N (P-1), -0.75% axial strain in the [010] direction by rev-vdW-DF2 -> effective mass of electrons 1.34 m₀
Bi2Se2Te (R3m) by PET-OMAD-S+D3(BJ) (machine-learned potential) -> Hill shear modulus 20.80 GPa, VRH-averaged elastic modulus E 54.23 GPa, relative total energy (Pm phase taken as zero) -30.27 meV per atom, Poisson's ratio (Voigt–Reuss–Hill average) 0.304
Pb2NaCuS2F2 (P-4m2) by PBEsol -> atomic volume 17.8 A^3/atom
CrAlF6 (P4/mmm), P4/mmm order with 33% unlike pairs by HISS (remark: doubtful: it includes the strain energy of another functional's geometry) -> energy relative to the ordered Fm-3m structure 22.16 meV per atom
Yb4As2O (I4/mmm) by HSE06 (remark: 4f levels left out) -> calculated electronic band gap 1.60 eV
RuCuAl4 (P4/mmm), (001) plane strained biaxially by +0.75% by MACE-MPA-0 (machine-learned potential) -> strain energy per atom 0.582 meV per atom, average in-plane stress (tensile positive) 0.755 GPa
HfZr2Pt4Bi4 (I-42m) by PET-OMAD-S (machine-learned potential) -> minimum optical phonon frequency ω_min at the Γ point (imaginary modes negative) 65.51 cm^-1
YTiTa2O8 (I-4) by HSE06 -> magnetization M 0.08 Bohr magnetons per atom